Calculated properties

Boltzmann equation in r2SCAN run on tetragonal BaO2 (space group I4/mmm) finished: mode-averaged phonon linewidth normalized by frequency at 300 K with the r2SCAN meta-GGA = 14.6 %
Boltzmann equation in r2SCAN run on Ag2SnTeS2 (space group No. 44) finished: mode-averaged phonon linewidth normalized by frequency at 300 K with the r2SCAN meta-GGA = 9.6 %
Boltzmann equation in r2SCAN run on SrPbO2 (space group No. 14), temperature: 300 finished: mode-averaged phonon linewidth normalized by frequency at 300 K with the r2SCAN meta-GGA = 10.0 %
Boltzmann equation in r2SCAN run on Gd2Zr2O7 (space group Fd-3m) finished: mode-averaged phonon linewidth normalized by frequency at 300 K with the r2SCAN meta-GGA = 11.7 %
Boltzmann equation in r2SCAN run on Ag3PTe2S2 (space group No. 31) finished: mode-averaged phonon linewidth normalized by frequency at 300 K with the r2SCAN meta-GGA = 12.3 %
Boltzmann equation in r2SCAN run on K2AlF5 (space group No. 123) finished: mode-averaged phonon linewidth normalized by frequency at 300 K with the r2SCAN meta-GGA = 8.4 %
Boltzmann equation in r2SCAN+rVV10 run on HgRuO4 (space group P2/c) finished: mode-averaged phonon linewidth normalized by frequency at 300 K with the r2SCAN meta-GGA = 2.6 %
Boltzmann equation in r2SCAN run on LiGeTe2 (space group No. 2) finished: mode-averaged phonon linewidth normalized by frequency at 300 K with the r2SCAN meta-GGA = 18.2 %
Boltzmann equation in r2SCAN run on SrHgCl4 (space group I41/a) finished: mode-averaged phonon linewidth normalized by frequency at 300 K with the r2SCAN meta-GGA = 11.2 %
Boltzmann equation in r2SCAN run on CaLaAgF6 (space group No. 143) finished: mode-averaged phonon linewidth normalized by frequency at 300 K with the r2SCAN meta-GGA = 12.7 %
Boltzmann equation in r2SCAN run on Ag6ScF12 (space group No. 148) finished: mode-averaged phonon linewidth normalized by frequency at 300 K with the r2SCAN meta-GGA = 20.9 %
Boltzmann equation in r2SCAN run on Ag3SnTe3 (space group R-3) finished: mode-averaged phonon linewidth normalized by frequency at 300 K with the r2SCAN meta-GGA = 13.3 %
Boltzmann equation in r2SCAN run on LiLuO2 (space group I41/amd) finished: mode-averaged phonon linewidth normalized by frequency at 300 K with the r2SCAN meta-GGA = 21.4 %
Boltzmann equation in r2SCAN run on CuGeAsTe (space group No. 160) finished: mode-averaged phonon linewidth normalized by frequency at 300 K with the r2SCAN meta-GGA = 0.8 %
Boltzmann equation in r2SCAN run on Sc2SiSe (space group I41/amd), temperature: 300 finished: mode-averaged phonon linewidth normalized by frequency at 300 K with the r2SCAN meta-GGA = 0.5 %
Boltzmann equation in r2SCAN run on Ag2MgGeO4 (space group No. 82) finished: mode-averaged phonon linewidth normalized by frequency at 300 K with the r2SCAN meta-GGA = 10.9 %
Boltzmann equation in r2SCAN run on Y2NiMnO6 (space group No. 14), temperature: 300 finished: mode-averaged phonon linewidth normalized by frequency at 300 K with the r2SCAN meta-GGA = 1.7 %
Boltzmann equation in r2SCAN run on Cu2FeSnTe4 (space group No. 121) finished: mode-averaged phonon linewidth normalized by frequency at 300 K with the r2SCAN meta-GGA = 1.4 %
Boltzmann equation in r2SCAN run on Hf4PdC3 (space group No. 166) finished: mode-averaged phonon linewidth normalized by frequency at 300 K with the r2SCAN meta-GGA = 3.2 %
Boltzmann equation in r2SCAN run on K5BiO5 (space group No. 5) finished: mode-averaged phonon linewidth normalized by frequency at 300 K with the r2SCAN meta-GGA = 14.0 %
Boltzmann equation in r2SCAN run on Mn3CrSe6 (space group R-3), temperature: 300 finished: mode-averaged phonon linewidth normalized by frequency at 300 K with the r2SCAN meta-GGA = 2.6 %, wave-like tunneling fraction of the lattice thermal conductivity at 300 K calculated with r2SCAN = 9.18 %
Boltzmann equation in r2SCAN run on Ba3GaO5 (space group No. 140) finished: mode-averaged phonon linewidth normalized by frequency at 300 K with the r2SCAN meta-GGA = 10.6 %
Boltzmann equation in r2SCAN run on ScAsS (space group No. 11), temperature: 300 finished: mode-averaged phonon linewidth normalized by frequency at 300 K with the r2SCAN meta-GGA = 1.0 %, fractional contribution of intermode tunnelling to κ_ph at T = 300 K from the phonon Boltzmann equation in r2SCAN = 1.90 %
Boltzmann equation in r2SCAN run on Tl2AlF5 (space group No. 123) finished: mode-averaged phonon linewidth normalized by frequency at 300 K with the r2SCAN meta-GGA = 20.5 %
Boltzmann equation in r2SCAN run on CuMnGaS3 (space group No. 122), temperature: 300 finished: mode-averaged phonon linewidth normalized by frequency at 300 K with the r2SCAN meta-GGA = 2.3 %
Boltzmann equation in r2SCAN run on Ag2SiS3 (space group No. 36), temperature: 300 finished: mode-averaged phonon linewidth normalized by frequency at 300 K with the r2SCAN meta-GGA = 15.5 %
Boltzmann equation in r2SCAN run on SrAg2GeS4 (space group I222) finished: mode-averaged phonon linewidth normalized by frequency at 300 K with the r2SCAN meta-GGA = 9.5 %
Boltzmann equation in r2SCAN run on Ra2Ge (space group Fm-3m) finished: mode-averaged phonon linewidth normalized by frequency at 300 K with the r2SCAN meta-GGA = 3.4 %
Boltzmann equation in r2SCAN run on LiTl3Mo2O8 (space group P63mc) finished: mode-averaged phonon linewidth normalized by frequency at 300 K with the r2SCAN meta-GGA = 29.7 %
Boltzmann equation in r2SCAN run on Cu2GaS3 (space group No. 9) finished: mode-averaged phonon linewidth normalized by frequency at 300 K with the r2SCAN meta-GGA = 2.1 %
Boltzmann equation in r2SCAN run on Cu3GaS4 (space group I-42m) finished: mode-averaged phonon linewidth normalized by frequency at 300 K with the r2SCAN meta-GGA = 2.0 %
Boltzmann equation in r2SCAN run on K8Bi2Te (space group No. 71) finished: mode-averaged phonon linewidth normalized by frequency at 300 K with the r2SCAN meta-GGA = 21.6 %